DFT results

When a Si atom (bonded to 3 O at 1.62 to 1.64 Å and 1 Si at 2.41 Å; 1.2 Å from the defect's centre; 2.6 Å into the amorphous SiO2 from the interface) at an O vacancy (charge 0; 3.4 Å into the amorphous SiO2 from the interface) in a stack of SiO$_2$ on (110) silicon is calculated with HSE (remark: one small model of the interface), the ground-state IAO charge of Si is 1.38 e.
When an O atom (bonded to 1 In and 2 Ga; 2.30 Å from the defect) at interstitial H (charge -1; as a hydroxyl; nearest metals Ga at 2.4 Å, Ga at 2.5 Å, Zn at 2.8 Å, Ga at 2.9 Å and Ga at 3.1 Å) in amorphous form of InGaZnO$_4$ is calculated with HSE06 on r²SCAN geometries (remark: such values missed their lab check; a learned potential made the glass; metals trap two of the electrons, and in HSE06 such forms are almost never as stable as charge +1), the ¹⁷O quadrupole coupling C_Q (eQV_zz/h) is 4.60 MHz.
We ran r²SCAN+rVV10//rev-vdW-DF2 on the reaction N2H4* → NH2NH* + H* on Ir(111) precovered with 1.9 (MeCp) per nm² (1.61 nm² cell) (remark: not checked against measurements) and found that its Δ$_r$E for separately adsorbed species is -0.34 eV.
When the reaction N-H* + Ru(dmpd)2 → N-Ru(dmpd)* + Hdmpd (Ru(dmpd)2 = bis(2,4-dimethylpentadienyl)ruthenium) at a full inhibitor layer of acetic acid (bound by AcOH + NH2* → C2H3O2* + NH3; 4.3 per nm²) on NH$_2$/NH-terminated amorphous Si$_3$N$_4$ (4.3 NH$_2$/nm², 4.3 NH/nm²) (cell footprint 1.16 nm²) is calculated with optB88-vdW//r²SCAN+rVV10 (remark: not checked against measurements; its edge-sharing tetrahedra may be unusually reactive; one patch of a glass that a learned potential made; the slab has a lower form), the ΔE$_{rxn}$ (separated reactants → separated products) is 1.39 eV.
When V_O defect in the interface region of a-HfO$_2$ on a-In$_3$GaZn$_2$O$_8$ (0.0 Å into the amorphous HfO2 from interface 2, total charge +2, reaction: H in the O vacancy + H on a nearby anion → the vacancy + H2) is calculated with HISS (remark: one path at one site in one model; not checked against measurements), the reverse barrier is 0.15 eV.
We ran ωB97X-D3(BJ) on gaseous SbOBr3 (name: tribromooxoantimony) and found that its Sb Hirshfeld charge is 0.57 e, its O Hirshfeld charge is -0.42 e and its Hirshfeld partial charge on each bromine atom is -0.05 e.
We ran RPBE//rev-vdW-DF2 on a Rh$_2$Si(102) slab (Pnma) (outer planes as cut: Rh/Rh/Rh/Rh at depths of 0.0/0.2/0.3/0.5 Å, axes: 5.5 × 3.9 × 7.4 Å) (remark: not checked against measurements) and found that its WF is 4.5 eV.
When an O atom (neighbours In at 2.08 Å (which has 4 O), In at 2.19 Å (4 O), In at 2.24 Å (5 O), In at 2.29 Å (7 O); 2.55 Å from the defect) at an O vacancy (charge 0; the missing O was bonded to 3 In; nearest metals In at 1.8 Å, In at 1.8 Å, In at 2.5 Å, In at 3.4 Å and In at 3.7 Å) in amorphous form of In$_2$O$_3$ is calculated with r²SCAN (remark: such values missed their lab check; a learned potential made the glass), the ¹⁷O quadrupole coupling C_Q (eQV_zz/h) is -3.37 MHz and the quadrupolar asymmetry parameter η$_Q$ is 0.52.
We ran rev-vdW-DF2//r²SCAN+rVV10 on the etch step (*Ge)2(*SiF)GeF + HF(g) → (*Ge)2GeF2 + *SiHF (HF breaking the Ge-Si dimer bond) on Si0.5Ge0.5(100)-(2×1), with one F on each dimer atom (1.22 nm² cell) (remark: not checked against measurements; one random arrangement of the alloy) and found that its E$_{ads}$ of the reactant prior to reaction (more negative = stronger binding) is -0.35 eV and its reaction energy from the separated reactants to the product is -0.72 eV.
We ran HSE on near-interface regular Ga–O bond, a-HfO$_2$ on a-InGa$_3$Zn$_2$O$_8$ (2.2 Å into the amorphous InGa3Zn2O8 from interface 1, total charge 0, reaction: Ga-O + NH3 → Ga-NH2 + H-O) (remark: one path at one site in one model; an end point may not be fully relaxed; the end is hardly a minimum; the products have a lower arrangement; not checked against measurements) and found that its energy change from the isolated neutral site and gaseous NH$_3$ to the final state is 1.65 eV.
We ran GGA-PBEsol on anatase-type TiO$_2$ with Te occupying 4 of the Ti sites in 8 formula units (single SQS, relaxed to zero stress) (remark: the same calculation in r2SCAN+rVV10 missed its lab check; functionals give different forms of the rutile cell; the anatase cell is partly reconstructed; functionals give different forms of the anatase cell; these methods wrongly put other TiO2 phases below rutile) and found that its relative phase energy E − E(rutile) is -48.2 meV per formula unit.
We ran harmonic transition-state theory on optB88-vdW//rev-vdW-DF2 on the reaction CH3* → CH2* + H* on Al-terminated RuAl(100) precovered with 7.4 CH3 per nm² (1.07 nm² of surface per periodic cell) (remark: the same calculation in rev-vdW-DF2 missed its lab check on clean surfaces' barriers; the layer rearranges into a higher form than its reference, and a lower one may exist) and found that its log10 of the forward rate constant in s⁻¹ at 200 °C is -2.4, its log10 of the forward rate constant in s⁻¹ at 300 °C is 0.3 and its log10 of the forward rate constant in s⁻¹ at 400 °C is 2.2.
When gaseous ZnH(OEt) (name: ethoxohydridozinc) is calculated with binary-encounter-Bethe (BEB) theory on Hartree-Fock orbitals with an ωB97M-V threshold (remark: not checked against measurements), the total electron-impact ionization cross section at the peak is 9.99 Å² and the peak position of the electron-impact ionization cross section is 84 eV.
We ran r²SCAN on the extrinsic (extra-plane) stacking fault on (111) in CdTe (F$\bar{4}$3m) (spacing between periodic images d = 49 Å) (remark: not checked against measurements) and found that its calculated energy gap E$_g$ of the pristine crystal (no fault) is 1.173 eV.
We ran r²SCAN+rVV10 on AlCl3 adsorbed on hydroxylated MgO(111), with 13.1 bridging OH per nm² (coverage 1.09 per nm², intact) and found that its shortest bond from adsorbate Al to surface O is 2.00 Å, its d$_{min}$(H···Cl) for O-H···Cl hydrogen bonds donated by the surface is 2.17 Å and its largest-magnitude change in Al-Cl bond length on adsorption (signed) is 0.207 Å.
When the band of the Ge-Si stretch of SiH3 bonded to Ge (mixed with the motion of the slab's own bonds; one mode per cell) at the reacting site after the step SiH4(g) → SiH3* + H* (at two bonded surface atoms (bare Ge and bare Ge)) on Si(110) slab with H atoms on the remaining surface sites (cell covering 1.3 square nanometres) is calculated with r²SCAN+rVV10 (remark: the product may have lower forms), the harmonic wavenumber is 341 cm-1 and the vibrational wavenumber in the harmonic approximation with hydrogen exchanged for deuterium is 329 cm-1.
When SiH$_2$Cl* → SiHCl* + H* on Mo(321) is calculated with RPBE//rev-vdW-DF2 (remark: not checked against measurements), the Δ$_r$E for separately adsorbed species is -0.44 eV.
We ran r²SCAN on PBEsol geometries on substitutional In on the Ru site at a prismatic ⟨a⟩ edge dislocation in Ru (P6$_3$/mmc) (dislocation with 1/3⟨11-20⟩ Burgers vector on the (1$\bar{1}$00) slip plane, line sense along [0001], supercell length 8.5 Å per defect along the line) (remark: this method missed its lab check in other metals) and found that its defect–dislocation binding energy, positive for attraction is 2.09 eV.
When the reaction Co* + 2 Cl* + CH3CN(g) → Co vacancy + CoCl2(CH3CN)(g) at a top Co atom (originally bonded to 5 Cl) on CoCl2(10-14) (1.49 nm² cell) is calculated with ωB97M-V//r²SCAN+rVV10 (remark: not checked against measurements), the total reaction energy per atom removed is 2.27 eV.
When gaseous BCl(NEtMe) (name: chloro(ethylmethylamido)boron) is calculated with B2GP-PLYP-D3(BJ)//ωB97X-D3(BJ) (remark: not checked against measurements), the vertical ionization energy is 7.74 eV, the adiabatic ionisation energy is 6.20 eV, the EA (vertical) is 0.02 eV, the adiabatic electron affinity EA_ad is 0.45 eV and the anion vertical electron detachment energy (VEDE) is 1.04 eV.
We ran optB88-vdW//rev-vdW-DF2 on CHCHCHCCHCHC* → CCHCHCCHCHC* + H* on Rh(211) (remark: the same calculation in rev-vdW-DF2 missed its lab check) and found that its forward activation barrier from the adsorbed reactant is 0.14 eV.
We ran ωB97M-V/C-PCM//B3LYP-D4 on OH⁻-mediated Ge–O cleavage of Ge(OH)$_3$-OSiH$_3$, a cluster model of oxidized SiGe, in aqueous solution (associative attack at 1 molar etchant, with 3 more water molecules included explicitly) (remark: this method missed its lab check) and found that its free energy of activation ΔG$_{act}$ (25 °C, max. rise from reactants or any prior minimum) is 31.8 kJ/mol and its common logarithm of the transition-state theory (TST) rate per bond per second in 1 molar etchant at 25 °C is 7.2.
When the reaction [C11H19O2]* + Ru(tmm)(CO)3 → [C11H19O2]Ru(tmm)(CO)2* + CO (Ru(tmm)(CO)3 = tricarbonyl(trimethylenemethane)ruthenium) at a full inhibitor layer of 2,2,6,6-tetramethyl-3,5-heptanedione (enol) (bound by Hthd + OH* → C11H19O2* + H2O; 1.4 per nm²) on amorphous SiO$_2$ surface bearing 4.1 OH groups per nm² (at a gas pressure of 10 Pa, in a 1.45 nm² simulation cell) is calculated with transition-state theory on rev-vdW-DF2//r²SCAN+rVV10 (remark: not checked against measurements; an unconfirmed saddle; one patch of a glass that a learned potential made; the reference layer relaxed to a lower form; the slab has a lower form; with estimated vibrations), the decadic logarithm of the rate coefficient in s⁻¹ for reaction out of the adsorbed state at 250 °C is -11.3.
When the reaction HfCp2Cl2 → Hf(C5H5)2Cl* + Cl* (HfCp2Cl2 = dichlorobis(cyclopentadienyl)hafnium) on Cu$_2$O(100) with 5.6 bridging OH per 100 Å² (model for the native oxide on copper) (at a gas pressure of 10 Pa, in a 1.43 nm² simulation cell) is calculated with transition-state theory on optB88-vdW//r²SCAN+rVV10 (remark: r2SCAN+rVV10 missed its lab check on sticking probabilities; with estimated vibrations), the decadic logarithm of the rate coefficient in s⁻¹ for reaction out of the adsorbed state at 250 °C is 10.3.